{"compound": "SbOF", "space_group": "P4/nmm", "method": "r2SCAN+rVV10", "E_f [eV/atom]": -1.84}
{"compound": "SrZn2Ga2N4", "space_group": "P4/m", "method": "DFT (r2SCAN)", "E_f [eV/atom]": -0.50}
{"compound": "Mg₃GeTe", "space_group": "R3m, No. 160", "method": "r2SCAN+rVV10", "E_f [eV/atom]": -0.55}
{"compound": "BeGeO₃", "space_group": "Aem2, No. 39", "method": "DFT (r2SCAN)", "E_f [eV/atom]": -2.24}
{"compound": "β-SrBr2", "space_group": "Fm-3m", "method": "DFT (r2SCAN)", "E_f [eV/atom]": -2.41, "experimental value": "SrBr2 (P4/n): formation enthalpy = -171 kcal/mol (298 K)"}
{"compound": "Sn3SbAs2", "space_group": "I4/mmm", "method": "r2SCAN+rVV10", "E_f [eV/atom]": -0.04}
{"compound": "Sr₃Hg₃Sb₄", "space_group": "P2/m, No. 10", "method": "DFT (r2SCAN)", "E_f [eV/atom]": -0.69}
{"compound": "TcGe", "space_group": "P2₁3, No. 198", "method": "DFT (r2SCAN)", "E_f [eV/atom]": -0.16}
{"compound": "ZnI₃", "space_group": "C2, No. 5", "method": "r2SCANh", "E_f [eV/atom]": -0.56}
{"compound": "KInSb₃P", "space_group": "P2₁/m, No. 11", "method": "DFT (r2SCAN)", "E_f [eV/atom]": -0.29}
{"compound": "Sc₄Zr₅", "space_group": "P6̄m2, No. 187", "method": "DFT (r2SCAN)", "E_f [eV/atom]": 0.02}
{"compound": "Rb2BiSbF8", "space_group": "P21", "method": "DFT (r2SCAN)", "E_f [eV/atom]": -2.73}
{"compound": "HP3-silicon disulfide", "method": "hybrid DFT (HSE06)", "E_f [eV/atom]": -0.71, "experimental value": "SiS2 (Ibam): formation enthalpy = -250.6 kJ/mol (298 K)"}
{"compound": "Sr₂ZnReO₆", "space_group": "I4/m, No. 87", "method": "DFT (r2SCAN)", "E_f [eV/atom]": -2.41}
{"compound": "PdAu₃H", "space_group": "P4/nmm, No. 129", "method": "DFT (r2SCAN)", "E_f [eV/atom]": -0.02}
{"compound": "MgW₆O₁₂", "space_group": "R3, No. 146", "method": "DFT (r2SCAN)", "E_f [eV/atom]": -2.15}
{"compound": "Sm2CuFeO6", "space_group": "P21/c", "method": "r2SCAN+U", "E_f [eV/atom]": -2.56}
{"compound": "Ta₂OsAl₃", "space_group": "P6₃/mmc, No. 194", "method": "DFT (PBEsol)", "E_f [eV/atom]": -0.38}
{"compound": "SrCaSn", "space_group": "F4̄3m, No. 216", "method": "DFT (r2SCAN)", "E_f [eV/atom]": -0.73}
{"compound": "Lu₄HfGe₂O₁₂", "space_group": "P1̄, No. 2", "method": "hybrid DFT (HSE06)", "E_f [eV/atom]": -3.01}
{"compound": "ZnIn₂GeN₄", "space_group": "Pmn2₁, No. 31", "method": "r2SCAN+rVV10", "E_f [eV/atom]": -0.25}
{"compound": "Ge₃SeS₂", "space_group": "P3m1, No. 156", "method": "DFT (r2SCAN)", "E_f [eV/atom]": -0.17}
{"compound": "Ba7Ru2O12", "space_group": "P21212", "method": "DFT (r2SCAN)", "E_f [eV/atom]": -2.40}
{"compound": "CsHf₃Sb₅", "space_group": "P6/mmm, No. 191", "method": "DFT (r2SCAN)", "E_f [eV/atom]": -0.45}